Relaxed structures from a DFT study of B on O's site in Ta2O5 (C2/c)

They can include metastable forms and reference structures, such as a clean host or a free molecule. Learned potentials proposed many of the starting structures, and made any amorphous part.

A periodic cell (BO49Ta20, charge -3), relaxed in r2SCAN with forces of up to 0.21 eV/Å left:
70
Lattice="6.4114 -7.3006 0.0282 -7.7548 -2.4335 5.341 -5.068 -7.3006 -5.3974" pbc="T T T"
B -5.375 -7.318 -4.563
Ta -0.625 -13.486 -4.234
Ta -3.796 -6.209 -3.956
Ta -3.637 -10.995 -3.939
O -1.827 -14.956 -3.368
O -1.788 -10.078 -3.38
O 2.041 -11.936 -2.794
O -4.331 -9.533 -2.783
O -0.715 -12.482 -2.564
O -7.172 -9.982 -2.597
O -0.757 -7.566 -2.555
O -3.27 -11.852 -2.029
O -3.29 -6.988 -2.021
O 3.126 -9.357 -1.943
Ta -1.401 -11.054 -1.503
Ta -7.845 -8.466 -1.461
Ta -1.486 -6.062 -1.48
O -6.06 -12.605 -1.366
O 0.328 -10.221 -1.359
Ta 2.114 -10.915 -1.273
O -6.062 -7.796 -1.306
O 0.268 -5.305 -1.319
Ta -4.315 -13.421 -1.211
Ta -4.288 -8.527 -1.248
Ta 2.044 -5.99 -1.239
O -2.439 -14.251 -0.674
O -8.84 -11.829 -0.722
O -2.46 -9.411 -0.678
O 3.805 -6.908 -0.689
O -2.516 -4.562 -0.698
O -4.968 -14.856 -0.155
O -4.955 -9.996 -0.098
O 1.397 -7.534 -0.127
O -5 -5.101 -0.14
O 1.401 -2.626 -0.078
O -7.84 -14.311 0.073
O -1.44 -11.896 0.139
O -7.776 -9.482 0.082
O -1.469 -7.029 0.11
O -1.45 -2.315 0.076
O -10.227 -10.062 0.618
O 2.374 -5.167 0.64
O -3.949 -12.489 0.708
O -3.961 -7.628 0.678
O -3.964 -2.774 0.677
Ta -8.518 -10.961 1.204
Ta -2.084 -8.562 1.216
Ta -2.12 -3.679 1.249
O -6.718 -11.671 1.341
O -0.313 -9.212 1.293
Ta -8.552 -6.034 1.326
Ta 1.483 -8.493 1.442
O -6.756 -6.764 1.365
Ta -4.983 -6.081 1.416
O -0.345 -4.399 1.354
Ta -4.958 -10.939 1.496
O -9.48 -7.595 2.01
O -3.121 -5.225 1.98
O -3.143 -10.028 2.063
O -5.701 -9.435 2.54
O 0.744 -7.037 2.58
O -5.567 -4.612 2.586
O -2.098 -7.548 2.785
O -8.524 -5.043 2.849
O -4.629 -6.956 3.353
O -4.605 -2.079 3.371
O -0.913 -10.175 3.688
Ta -2.746 -6.059 3.913
Ta -2.69 -10.748 4.114
Ta -5.643 -3.589 4.146

A periodic cell (BO49Ta20, charge -1), relaxed in r2SCAN with forces of up to 0.28 eV/Å left:
70
Lattice="6.4114 -7.3006 0.0282 -7.7548 -2.4335 5.341 -5.068 -7.3006 -5.3974" pbc="T T T"
Ta -0.739 -13.4 -4.143
Ta -3.636 -11.064 -3.909
Ta -3.727 -6.183 -3.767
O -1.864 -14.936 -3.418
O -1.785 -10.073 -3.383
B -5.517 -7.171 -3.007
O 2.108 -11.871 -2.765
O -4.264 -9.602 -2.805
O -0.814 -12.389 -2.565
O -7.175 -10.017 -2.604
O -0.64 -7.507 -2.568
O -3.306 -11.9 -2.007
O 3.131 -9.345 -2.016
O -3.007 -6.947 -2.003
O -6.151 -7.69 -1.818
Ta -1.464 -10.955 -1.45
Ta -7.977 -8.576 -1.511
O -6.088 -12.675 -1.35
Ta -4.241 -8.372 -1.433
Ta -1.337 -5.978 -1.427
O 0.436 -5.279 -1.375
Ta 2.08 -10.847 -1.258
O 0.303 -10.166 -1.347
Ta 2.172 -6.068 -1.268
Ta -4.354 -13.496 -1.188
O -2.474 -9.343 -0.752
O -2.468 -14.278 -0.683
O -8.85 -11.86 -0.72
O 3.974 -6.963 -0.692
O -2.45 -4.498 -0.702
O -5.03 -9.858 -0.218
O 1.418 -7.568 -0.177
O -4.983 -5.089 -0.167
O -5.025 -14.933 -0.082
O 1.434 -2.735 -0.094
O -7.755 -14.433 0.078
O -1.468 -11.883 0.144
O -7.808 -9.45 0.077
O -1.379 -6.989 0.124
O -1.45 -2.162 0.107
O -10.307 -10.11 0.647
O -3.967 -7.577 0.576
O -3.962 -12.49 0.653
O 2.455 -5.246 0.689
O -3.969 -2.768 0.672
Ta -2.116 -8.513 1.171
O -6.741 -6.796 1.243
Ta -8.537 -6.118 1.202
Ta -2.117 -3.668 1.214
O -6.723 -11.639 1.269
Ta -8.532 -10.951 1.253
Ta -4.973 -10.884 1.294
O -0.364 -9.238 1.322
O -0.356 -4.411 1.312
Ta 1.418 -8.504 1.402
Ta -4.977 -6.061 1.389
O -3.118 -10.061 1.941
O -9.535 -7.619 1.985
O -3.126 -5.2 1.987
O -5.609 -9.44 2.49
O 0.716 -7.082 2.579
O -5.636 -4.61 2.57
O -2.137 -7.547 2.751
O -8.505 -5.138 2.777
O -4.605 -6.956 3.336
O -4.632 -2.106 3.36
Ta -2.797 -10.952 3.884
Ta -2.776 -6.069 3.915
O -1.017 -10.226 4.057
Ta -5.684 -3.683 4.184

A periodic cell (BO49Ta20, charge -1, atomic moments summing to 1.4 μB), relaxed in r2SCAN with forces of up to 0.17 eV/Å left:
70
Lattice="6.4114 -7.3006 0.0282 -7.7548 -2.4335 5.341 -5.068 -7.3006 -5.3974" pbc="T T T"
Ta -0.674 -13.416 -4.15
Ta -3.624 -11.077 -3.922
Ta -3.756 -6.198 -3.788
O -1.86 -14.968 -3.404
O -1.786 -10.069 -3.391
B -5.583 -7.206 -2.916
O 2.091 -11.911 -2.762
O -4.268 -9.587 -2.821
O -0.773 -12.384 -2.591
O -7.176 -10.014 -2.596
O -0.658 -7.509 -2.572
O -3.282 -11.886 -2.018
O 3.13 -9.362 -2.017
O -3.03 -6.94 -1.99
O -6.136 -7.724 -1.714
Ta -1.466 -10.969 -1.46
Ta -8.012 -8.577 -1.512
O -6.073 -12.613 -1.39
O 0.312 -10.197 -1.36
Ta -4.217 -8.405 -1.409
Ta -1.348 -5.983 -1.43
O 0.432 -5.285 -1.384
Ta 2.088 -10.857 -1.252
Ta 2.177 -6.051 -1.264
Ta -4.375 -13.484 -1.19
O -2.467 -14.272 -0.69
O -8.862 -11.82 -0.73
O -2.454 -9.353 -0.748
O 3.988 -6.956 -0.687
O -2.441 -4.49 -0.707
O -5.017 -9.879 -0.208
O 1.429 -7.567 -0.189
O -4.975 -5.102 -0.172
O -5.028 -14.911 -0.1
O 1.436 -2.747 -0.107
O -7.786 -14.343 0.067
O -1.462 -11.894 0.134
O -7.844 -9.447 0.085
O -1.378 -6.989 0.123
O -1.446 -2.149 0.117
O -3.957 -7.592 0.592
O -3.963 -12.488 0.651
O -10.365 -10.108 0.659
O 2.459 -5.249 0.68
O -3.966 -2.768 0.659
Ta -8.531 -10.953 1.247
Ta -2.103 -8.509 1.189
O -6.744 -6.801 1.249
Ta -8.537 -6.124 1.199
Ta -2.114 -3.666 1.221
O -6.732 -11.637 1.276
Ta -4.97 -10.891 1.312
O -0.352 -9.234 1.324
O -0.349 -4.405 1.304
Ta 1.434 -8.484 1.399
Ta -4.972 -6.073 1.386
O -3.115 -10.06 1.948
O -9.553 -7.62 1.97
O -3.137 -5.187 1.963
O -5.604 -9.443 2.5
O 0.722 -7.064 2.57
O -5.652 -4.615 2.553
O -2.119 -7.532 2.757
O -8.508 -5.136 2.772
O -4.598 -6.948 3.323
O -4.65 -2.109 3.359
Ta -2.786 -10.947 3.888
Ta -2.766 -6.052 3.922
O -1.016 -10.226 4.059
Ta -5.68 -3.701 4.17

A periodic cell (BO49Ta20, charge +1), relaxed in r2SCAN with forces of up to 0.16 eV/Å left:
70
Lattice="6.4114 -7.3006 0.0282 -7.7548 -2.4335 5.341 -5.068 -7.3006 -5.3974" pbc="T T T"
B 1.178 -14.432 -5.126
Ta -0.847 -13.452 -4.245
Ta -3.647 -10.956 -3.967
Ta -3.484 -6.011 -3.906
O -1.777 -14.977 -3.405
O -1.776 -10.075 -3.392
O -4.299 -9.452 -2.872
O 2.042 -11.966 -2.802
O -0.746 -12.484 -2.622
O -7.209 -10.008 -2.561
O -0.745 -7.553 -2.492
O -3.273 -11.813 -2.034
O 3.128 -9.384 -1.957
O -3.285 -6.962 -2.013
Ta -1.401 -11.005 -1.512
O -6.056 -12.683 -1.36
O 0.342 -10.222 -1.374
Ta -7.851 -8.476 -1.433
O -6.058 -7.791 -1.42
Ta -1.465 -6.071 -1.367
Ta -4.249 -13.351 -1.267
Ta -4.292 -8.521 -1.271
Ta 2.006 -6.013 -1.313
O 0.248 -5.264 -1.285
Ta 2.101 -10.928 -1.228
O -2.439 -14.236 -0.674
O -8.836 -11.844 -0.719
O -2.444 -9.418 -0.696
O 3.661 -6.97 -0.718
O -2.497 -4.534 -0.681
O -4.963 -10.015 -0.163
O -4.922 -14.84 -0.125
O 1.312 -7.526 -0.116
O -4.995 -5.123 -0.147
O 1.432 -2.703 -0.145
O -7.775 -14.453 0.048
O -1.404 -11.891 0.116
O -7.825 -9.468 0.116
O -1.454 -7.035 0.192
O -1.496 -2.211 0.151
O -3.929 -12.486 0.697
O -10.295 -10.07 0.685
O -3.969 -7.651 0.661
O 2.462 -5.209 0.681
O -3.983 -2.779 0.668
Ta -2.114 -8.604 1.211
O -6.732 -11.697 1.325
Ta -8.499 -10.943 1.286
Ta -8.5 -5.971 1.301
Ta -2.135 -3.688 1.289
Ta -4.981 -10.95 1.43
O -0.353 -9.286 1.407
Ta 1.415 -8.517 1.416
O -6.754 -6.785 1.354
Ta -4.979 -6.12 1.402
O -0.349 -4.371 1.364
O -9.471 -7.602 1.993
O -3.139 -5.241 2.011
O -3.165 -10.047 2.06
O -5.738 -9.438 2.479
O -5.638 -4.568 2.533
O 0.79 -7.037 2.58
O -2.106 -7.609 2.807
O -8.457 -4.969 2.833
O -4.646 -6.949 3.357
O -4.624 -2.078 3.376
Ta -2.725 -6.131 3.885
Ta -2.872 -10.838 4.061
Ta -5.458 -3.693 4.126
O -7.374 -2.81 4.441

A periodic cell (BO49Ta20, charge +3), relaxed in r2SCAN with forces of up to 0.31 eV/Å left:
70
Lattice="6.4114 -7.3006 0.0282 -7.7548 -2.4335 5.341 -5.068 -7.3006 -5.3974" pbc="T T T"
Ta -0.989 -13.474 -4.377
Ta -3.483 -6.115 -4.022
Ta -3.643 -10.892 -3.942
O -1.752 -14.942 -3.368
O -1.756 -10.13 -3.385
B 0.788 -12.697 -3.044
O -4.301 -9.441 -2.862
O 1.915 -11.983 -2.757
O -0.492 -12.448 -2.622
O -7.168 -10.028 -2.585
O -0.81 -7.574 -2.58
O -3.179 -11.876 -2.059
O 3.131 -9.455 -2.035
O -3.316 -6.963 -2.028
Ta -7.858 -8.551 -1.478
O -6.07 -12.658 -1.38
Ta -1.462 -10.872 -1.44
O -6.088 -7.774 -1.408
Ta -1.507 -6.122 -1.415
Ta 2.005 -6.061 -1.352
O 0.269 -5.356 -1.411
Ta -4.303 -13.342 -1.279
O 0.352 -10.236 -1.348
Ta -4.348 -8.486 -1.248
Ta 2.128 -10.828 -1.067
O -2.481 -14.303 -0.703
O -8.874 -11.829 -0.732
O -2.435 -9.404 -0.702
O 4.021 -7.012 -0.716
O -2.493 -4.541 -0.697
O -5.006 -14.897 -0.193
O -4.962 -10.033 -0.198
O -4.985 -5.153 -0.174
O 1.452 -2.737 -0.164
O 1.491 -7.548 -0.14
O -7.849 -14.36 0.077
O -1.413 -11.945 0.077
O -7.865 -9.486 0.112
O -1.45 -2.208 0.122
O -1.442 -7.051 0.153
O -3.942 -12.538 0.628
O -10.403 -10.124 0.626
O -3.948 -7.68 0.652
O 2.455 -5.222 0.689
O -3.969 -2.773 0.691
Ta -8.462 -6.127 1.129
Ta -8.478 -11.002 1.21
O -6.733 -11.727 1.307
O -0.343 -9.267 1.325
Ta -2.128 -8.558 1.277
O -6.732 -6.879 1.286
Ta -2.054 -3.719 1.258
Ta -4.956 -11.004 1.378
Ta -4.965 -6.115 1.394
O -0.302 -4.425 1.365
Ta 1.379 -8.492 1.457
O -9.644 -7.619 1.938
O -3.13 -10.124 1.98
O -3.131 -5.234 1.975
O -5.668 -9.507 2.479
O 0.76 -7.02 2.537
O -5.659 -4.624 2.488
O -8.481 -5.199 2.748
O -2.112 -7.587 2.827
O -4.641 -6.988 3.345
O -4.627 -2.094 3.324
Ta -2.712 -11.051 3.868
Ta -2.782 -6.073 3.917
O -0.999 -10.25 4.071
Ta -5.623 -3.667 4.051

A periodic cell (BO49Ta20, charge -2, atomic moments summing to 0.7 μB), relaxed in r2SCAN with forces of up to 0.26 eV/Å left:
70
Lattice="6.4114 -7.3006 0.0282 -7.7548 -2.4335 5.341 -5.068 -7.3006 -5.3974" pbc="T T T"
Ta -0.613 -13.437 -4.138
Ta -3.621 -11.091 -3.909
Ta -3.836 -6.217 -3.763
O -1.857 -14.962 -3.397
O -1.784 -10.071 -3.391
B -5.568 -7.214 -2.924
O 2.095 -11.874 -2.764
O -4.257 -9.622 -2.803
O -0.777 -12.376 -2.575
O -7.188 -10.027 -2.602
O -0.656 -7.51 -2.573
O -3.29 -11.903 -2.012
O 3.134 -9.345 -2.017
O -3.03 -6.939 -2.014
O -6.162 -7.745 -1.716
Ta -1.456 -10.979 -1.469
Ta -7.999 -8.572 -1.508
Ta -1.35 -5.972 -1.453
O -6.077 -12.615 -1.389
Ta -4.233 -8.391 -1.428
O 0.436 -5.292 -1.38
Ta 2.08 -10.844 -1.258
O 0.308 -10.161 -1.347
Ta -4.385 -13.502 -1.17
Ta 2.189 -6.047 -1.241
O -2.461 -9.345 -0.753
O -2.476 -14.274 -0.678
O -8.856 -11.833 -0.734
O 3.995 -6.959 -0.688
O -2.449 -4.491 -0.711
O -5.022 -9.87 -0.204
O 1.434 -7.563 -0.175
O -4.984 -5.09 -0.174
O -5.049 -14.919 -0.095
O 1.433 -2.746 -0.097
O -7.764 -14.358 0.058
O -1.468 -11.884 0.141
O -7.827 -9.449 0.085
O -1.387 -6.985 0.105
O -1.445 -2.162 0.103
O -3.965 -7.582 0.58
O -3.969 -12.486 0.657
O -10.345 -10.114 0.65
O 2.482 -5.244 0.68
O -3.966 -2.766 0.666
Ta -8.549 -10.946 1.241
Ta -2.102 -8.512 1.16
O -6.744 -6.795 1.246
Ta -8.542 -6.122 1.198
Ta -2.113 -3.67 1.215
O -6.733 -11.628 1.276
Ta -4.978 -10.881 1.315
O -0.351 -9.225 1.321
O -0.349 -4.414 1.299
Ta 1.443 -8.484 1.413
Ta -4.974 -6.064 1.382
O -3.109 -10.056 1.943
O -9.535 -7.608 1.981
O -3.134 -5.193 1.954
O -5.596 -9.437 2.513
O 0.716 -7.069 2.579
O -5.642 -4.617 2.562
O -2.127 -7.531 2.737
O -8.504 -5.135 2.774
O -4.6 -6.949 3.321
O -4.65 -2.113 3.359
Ta -2.785 -10.945 3.884
Ta -2.763 -6.063 3.916
O -1.01 -10.226 4.035
Ta -5.681 -3.699 4.186

A periodic cell (BO49Ta20, atomic moments summing to 0.7 μB), relaxed in r2SCAN with forces of up to 0.28 eV/Å left:
70
Lattice="6.4114 -7.3006 0.0282 -7.7548 -2.4335 5.341 -5.068 -7.3006 -5.3974" pbc="T T T"
B 1.148 -14.451 -5.086
Ta -0.738 -13.476 -4.287
Ta -3.625 -10.985 -3.972
Ta -3.552 -6.035 -3.915
O -1.808 -14.984 -3.4
O -1.768 -10.079 -3.394
O -4.287 -9.481 -2.854
O 2.043 -11.967 -2.795
O -0.713 -12.501 -2.621
O -7.2 -10.012 -2.568
O -0.746 -7.552 -2.511
O -3.26 -11.824 -2.033
O 3.128 -9.385 -1.952
O -3.284 -6.97 -2.014
Ta -1.388 -11.047 -1.529
Ta -7.848 -8.462 -1.455
O -6.058 -12.642 -1.363
O 0.343 -10.226 -1.372
O -6.046 -7.802 -1.421
Ta -1.476 -6.074 -1.393
Ta -4.266 -13.355 -1.26
Ta -4.279 -8.54 -1.27
Ta 2.01 -5.999 -1.28
O 0.247 -5.274 -1.296
Ta 2.101 -10.922 -1.213
O -2.435 -14.23 -0.688
O -8.853 -11.81 -0.733
O -2.435 -9.424 -0.683
O 3.679 -6.959 -0.71
O -2.506 -4.55 -0.684
O -4.911 -14.825 -0.132
O -4.96 -10.013 -0.145
O 1.316 -7.535 -0.12
O -5.003 -5.127 -0.148
O 1.441 -2.707 -0.136
O -7.838 -14.354 0.053
O -1.413 -11.901 0.114
O -7.822 -9.46 0.103
O -1.501 -2.26 0.121
O -1.457 -7.035 0.175
O -3.931 -12.478 0.709
O -10.291 -10.064 0.685
O -3.973 -7.65 0.663
O 2.457 -5.215 0.676
O -3.986 -2.787 0.666
Ta -2.094 -8.603 1.211
O -6.731 -11.682 1.326
Ta -8.505 -10.937 1.261
O -6.763 -6.788 1.348
Ta -8.517 -5.985 1.305
Ta -2.124 -3.696 1.283
O -0.342 -9.271 1.43
Ta 1.448 -8.496 1.431
Ta -4.987 -6.126 1.402
O -0.34 -4.38 1.362
Ta -4.981 -10.944 1.452
O -9.497 -7.592 1.996
O -3.154 -5.233 1.995
O -3.15 -10.045 2.07
O -5.721 -9.439 2.508
O -5.654 -4.569 2.537
O 0.761 -7.026 2.579
O -2.115 -7.597 2.809
O -8.45 -4.971 2.83
O -4.659 -6.943 3.347
O -4.62 -2.077 3.381
Ta -2.724 -6.105 3.876
Ta -2.855 -10.829 4.073
Ta -5.487 -3.681 4.125
O -7.368 -2.81 4.46

A periodic cell (BO49Ta20, charge +2, atomic moments summing to 0.7 μB), relaxed in r2SCAN with forces of up to 0.25 eV/Å left:
70
Lattice="6.4114 -7.3006 0.0282 -7.7548 -2.4335 5.341 -5.068 -7.3006 -5.3974" pbc="T T T"
Ta -0.845 -13.523 -4.343
Ta -3.594 -10.978 -4.001
Ta -3.492 -6.127 -4.019
O -1.77 -14.947 -3.369
O -1.744 -10.145 -3.396
B 0.797 -12.685 -2.996
O -4.266 -9.499 -2.864
O 1.928 -11.971 -2.745
O -0.47 -12.448 -2.56
O -7.174 -10.026 -2.583
O -0.816 -7.579 -2.587
O -3.168 -11.889 -2.052
O 3.124 -9.444 -2.025
O -3.313 -6.974 -2.033
Ta -7.857 -8.537 -1.481
O -6.072 -12.665 -1.379
Ta -1.458 -10.885 -1.442
O -6.079 -7.8 -1.417
Ta -1.484 -6.109 -1.423
O 0.284 -5.383 -1.4
Ta -4.298 -13.333 -1.258
O 0.352 -10.223 -1.335
Ta -4.325 -8.519 -1.295
Ta 2.063 -6.072 -1.308
Ta 2.133 -10.806 -1.055
O 3.914 -7.003 -0.816
O -2.477 -14.292 -0.69
O -8.875 -11.831 -0.738
O -2.428 -9.4 -0.711
O -2.481 -4.532 -0.691
O -5.011 -14.899 -0.183
O -4.953 -10.046 -0.204
O -4.978 -5.152 -0.178
O 1.451 -2.733 -0.173
O 1.452 -7.572 -0.137
O -7.864 -14.372 0.062
O -1.432 -11.923 0.096
O -7.877 -9.488 0.102
O -1.447 -7.048 0.146
O -1.465 -2.195 0.137
O -3.959 -12.538 0.637
O -10.409 -10.125 0.623
O -3.957 -7.687 0.64
O 2.451 -5.238 0.643
O -3.977 -2.776 0.694
Ta -8.479 -11.009 1.203
Ta -8.489 -6.1 1.166
O -6.738 -11.73 1.301
O -0.349 -9.262 1.343
Ta -2.131 -8.556 1.261
O -6.75 -6.85 1.286
Ta -2.047 -3.717 1.258
Ta -4.968 -10.968 1.394
Ta -4.969 -6.131 1.38
O -0.3 -4.421 1.355
Ta 1.377 -8.477 1.471
O -9.645 -7.622 1.947
O -3.133 -10.114 1.965
O -3.134 -5.232 1.97
O -5.693 -9.496 2.47
O -5.656 -4.622 2.479
O 0.751 -7.018 2.555
O -2.115 -7.583 2.816
O -8.515 -5.15 2.758
O -4.638 -6.977 3.325
O -4.628 -2.098 3.335
Ta -2.735 -10.978 3.914
Ta -2.787 -6.076 3.902
Ta -5.626 -3.669 4.042
O -0.994 -10.23 4.059

A periodic cell (BO49Ta20, charge +5), relaxed in r2SCAN with forces of up to 0.23 eV/Å left:
70
Lattice="6.4114 -7.3006 0.0282 -7.7548 -2.4335 5.341 -5.068 -7.3006 -5.3974" pbc="T T T"
Ta -0.711 -13.102 -4.338
Ta -3.701 -10.963 -3.932
O -5.619 -7.128 -3.889
Ta -3.614 -6.107 -3.913
O -1.942 -10.049 -3.328
O -7.111 -9.133 -3.141
B -5.834 -8.356 -3.032
O 1.937 -11.992 -2.853
O -4.62 -9.188 -2.948
O -0.95 -12.573 -2.559
O -0.774 -7.568 -2.527
O -3.411 -11.762 -2.025
O 3.093 -9.426 -2.033
O -3.295 -6.969 -1.99
O -6.055 -7.858 -1.586
O -6.076 -12.685 -1.451
Ta -1.496 -11.051 -1.449
O 0.248 -10.258 -1.404
Ta -1.46 -6.117 -1.421
Ta 2.012 -10.935 -1.319
Ta -7.963 -8.531 -1.3
Ta 2.042 -6.069 -1.267
O 0.292 -5.338 -1.323
Ta -4.346 -13.39 -1.248
Ta -4.178 -8.531 -1.075
O -8.887 -11.818 -0.679
O -2.501 -9.412 -0.711
O -2.488 -4.496 -0.681
O -2.454 -14.297 -0.645
O 3.93 -6.93 -0.563
O -5.012 -14.931 -0.156
O -5.037 -10.02 -0.174
O 1.432 -7.55 -0.081
O -4.988 -5.105 -0.147
O 1.391 -2.682 -0.118
O -1.356 -2.207 -0.05
O -1.495 -11.928 0.15
O -7.693 -14.154 0.167
O -7.77 -9.539 0.154
O -1.48 -7.028 0.185
O -3.996 -12.554 0.622
O -10.352 -10.07 0.636
O -4.005 -2.741 0.604
O -4.006 -7.618 0.679
O 2.445 -5.153 0.701
Ta -2.175 -3.58 1.022
O -6.796 -11.734 1.341
Ta -8.567 -11.037 1.286
O -0.444 -9.329 1.314
Ta -2.177 -8.487 1.311
O -6.79 -6.83 1.286
Ta -8.568 -6.092 1.254
Ta -5.044 -11.007 1.418
Ta 1.255 -8.639 1.394
Ta -5.09 -6.03 1.437
O -0.447 -4.249 1.458
O -3.194 -10.055 1.969
O -9.649 -7.661 1.974
O -3.126 -5.06 2.049
O -5.679 -9.49 2.534
O -5.683 -4.56 2.544
O 1.086 -7.11 2.583
O -8.526 -5.09 2.771
O -2.125 -7.576 2.887
O -4.46 -2.144 3.296
O -4.621 -6.942 3.358
Ta -2.782 -10.86 3.84
Ta -2.83 -5.94 3.798
O -1.015 -10.148 4.02
Ta -5.701 -3.645 4.164

A periodic cell (BO49Ta20, charge +4, atomic moments summing to 0.8 μB), relaxed in r2SCAN with forces of up to 0.29 eV/Å left:
70
Lattice="6.4114 -7.3006 0.0282 -7.7548 -2.4335 5.341 -5.068 -7.3006 -5.3974" pbc="T T T"
Ta -0.672 -13.118 -4.332
Ta -3.685 -10.992 -3.931
O -5.613 -7.165 -3.887
Ta -3.653 -6.111 -3.92
O -1.952 -10.046 -3.338
O -7.111 -9.147 -3.131
B -5.829 -8.38 -3.023
O -4.621 -9.21 -2.929
O 1.948 -11.976 -2.843
O -0.945 -12.576 -2.563
O -0.773 -7.575 -2.526
O -3.414 -11.764 -2.007
O 3.093 -9.416 -2.03
O -3.303 -6.968 -1.989
O -6.056 -7.86 -1.585
O -6.078 -12.654 -1.458
Ta -1.5 -11.051 -1.456
O 0.239 -10.253 -1.411
Ta -1.464 -6.112 -1.444
Ta 2.006 -10.928 -1.313
Ta -7.966 -8.526 -1.302
Ta 2.049 -6.069 -1.258
O 0.293 -5.344 -1.322
Ta -4.361 -13.394 -1.247
Ta -4.18 -8.528 -1.071
O -2.456 -14.29 -0.653
O -8.884 -11.797 -0.69
O -2.502 -9.415 -0.715
O -2.489 -4.503 -0.681
O 3.94 -6.924 -0.569
O -5.011 -14.924 -0.172
O -5.037 -10.013 -0.163
O 1.439 -7.554 -0.077
O -4.994 -5.097 -0.142
O 1.389 -2.683 -0.107
O -1.366 -2.207 -0.051
O -1.501 -11.934 0.143
O -7.7 -14.134 0.163
O -7.775 -9.526 0.157
O -1.48 -7.03 0.166
O -4.003 -12.552 0.629
O -10.348 -10.076 0.633
O -4.004 -2.739 0.615
O -4.004 -7.615 0.688
O 2.46 -5.163 0.699
Ta -2.176 -3.59 1.022
O -6.796 -11.734 1.332
Ta -8.571 -11.034 1.278
O -0.443 -9.332 1.307
Ta -2.176 -8.482 1.301
O -6.786 -6.829 1.283
Ta -8.573 -6.1 1.252
Ta -5.045 -11.013 1.424
Ta 1.255 -8.64 1.402
Ta -5.088 -6.021 1.447
O -0.444 -4.25 1.438
O -3.194 -10.052 1.966
O -9.653 -7.654 1.974
O -3.125 -5.063 2.045
O -5.679 -9.489 2.541
O 1.072 -7.102 2.572
O -5.682 -4.566 2.556
O -8.52 -5.087 2.766
O -2.115 -7.562 2.87
O -4.458 -2.132 3.293
O -4.619 -6.946 3.366
Ta -2.772 -10.859 3.837
Ta -2.827 -5.943 3.81
O -1.014 -10.14 4.026
Ta -5.698 -3.648 4.188

A periodic cell (BO49Ta20, charge -1), relaxed in r2SCAN with forces of up to 0.18 eV/Å left:
70
Lattice="6.4114 -7.3006 0.0282 -7.7548 -2.4335 5.341 -5.068 -7.3006 -5.3974" pbc="T T T"
Ta -0.763 -13.439 -4.187
O -5.411 -6.874 -4.122
Ta -3.598 -10.997 -3.908
Ta -3.69 -6.067 -3.901
O -1.772 -14.95 -3.378
O -1.732 -10.092 -3.38
O -4.264 -9.491 -2.827
O 2.071 -11.999 -2.738
O -0.771 -12.433 -2.641
O -7.186 -10.018 -2.596
O -0.763 -7.517 -2.565
O -3.219 -11.836 -2.014
O 3.15 -9.395 -2.046
O -3.252 -7.003 -2.004
O 0.44 -9.827 -1.787
Ta -1.142 -10.878 -1.505
Ta -7.833 -8.521 -1.471
O -6.047 -12.667 -1.381
O -6.04 -7.833 -1.392
Ta -1.487 -6.076 -1.396
Ta -4.248 -13.335 -1.258
Ta 2.072 -6.05 -1.262
O 0.295 -5.346 -1.335
Ta -4.273 -8.557 -1.235
Ta 1.851 -10.969 -1.108
O -2.419 -14.257 -0.687
O -8.851 -11.821 -0.722
O -2.332 -9.454 -0.661
O 3.932 -6.974 -0.689
O -2.623 -4.614 -0.623
O -4.929 -14.818 -0.102
O -4.883 -10.003 -0.122
O 1.441 -7.55 -0.117
B -6.107 -4.769 -0.143
O 1.474 -2.703 -0.077
O -7.837 -14.351 0.076
O -1.085 -12.072 0.137
O -7.827 -9.445 0.112
O -1.466 -2.211 0.108
O -1.388 -7.041 0.159
O -3.903 -7.579 0.626
O -3.812 -12.471 0.655
O -10.334 -10.08 0.667
O 2.458 -5.224 0.669
O -3.983 -2.757 0.679
O -6.717 -11.654 1.14
Ta -8.525 -10.946 1.232
Ta -2.085 -8.557 1.247
Ta -2.107 -3.685 1.225
O -0.311 -9.27 1.341
Ta -8.531 -6.204 1.267
O -0.331 -4.375 1.345
O -6.73 -6.863 1.377
Ta -4.974 -6.075 1.413
Ta -4.982 -11.016 1.474
Ta 1.451 -8.509 1.463
O -3.108 -10.063 2.001
O -9.549 -7.657 2.008
O -3.145 -5.208 1.988
O -5.663 -9.48 2.517
O 0.782 -7.027 2.577
O -5.638 -4.62 2.589
O -2.106 -7.55 2.799
O -8.489 -5.145 2.775
O -4.634 -6.971 3.35
O -4.614 -2.077 3.383
Ta -2.827 -10.972 3.899
Ta -2.765 -6.047 3.928
O -1.03 -10.256 4.026
Ta -5.663 -3.622 4.143
